crystal, symmetry, method, result
orthorhombic BaAl2NF5, "Immm, No. 71", HSE, calculated band gap 2.67 eV
orthorhombic Li2MnTeSe, "I212121, No. 24", HSE, calculated least direct gap 3.22 eV; density 3.74 g/cm³
tetragonal TlReCl6, "P42/mmc, No. 131", r2SCAN+rVV10, largest atomic moment 1.24 μB; magnetisation 0.11 T; size of the spin polarisation at Fermi level 100 %; lead of parallel spins over the best other order 21.2 meV per magnetic atom
orthorhombic EuReB4, "Cmmm, No. 65", r²SCAN, density 9.88 g/cm³; cohesive energy 6.22 eV/atom; states at Fermi level 0.38 per eV per atom
hexagonal CsKPd, "P-62m, No. 189", GGA-PBE, net magnetic moment 0.00 μB/atom
RbPbBr3, Pnma, GGA-PBE, net magnetic moment 0.00 μB/atom
monoclinic BaBOF3, "Cc, No. 9", "a learned potential, harmonic, on a structure that the potential relaxed and DFT didn't", "lowest optical phonon at Γ (negative if imaginary) by a learned potential 52 cm⁻¹; highest phonon at Γ without the LO shift by a learned potential 1266 cm⁻¹; lowest phonon among the waves that double the cell (negative if imaginary) by a learned potential 32 cm⁻¹; most imaginary phonon (negative, or 0 if there is none) by a learned potential 0 cm⁻¹; top of the phonon spectrum by a learned potential 1275 cm⁻¹; mean phonon frequency by a learned potential 421 cm⁻¹"
monoclinic LiSrZr2F11, "C2/m, No. 12", r²SCAN, calculated least direct gap 6.97 eV
triclinic YMn2O4, "P-1, No. 2", r²SCAN, net magnetic moment 0.00 μB/atom
orthorhombic BiSb3O4Br4, "Amm2, No. 38", r2SCAN+D4, calculated band gap of a free layer 2.13 eV
rhombohedral VTcBr6, "R-3, No. 148", r2SCAN+U+rVV10, formation energy -0.75 eV/atom
CdI2-type VCl2, "P-3m1, No. 164", r2SCAN+U, net magnetic moment 0.00 μB/atom